* TaMoIn6 (space group No. 123): SevenNet-l3i5 (machine-learned potential) formation energy per atom 0.31 eV atom⁻¹